First-principles data

[DFT (LDA)] Co2Ge [P-62m]: magnetic moment per atom = 0.58 μB/atom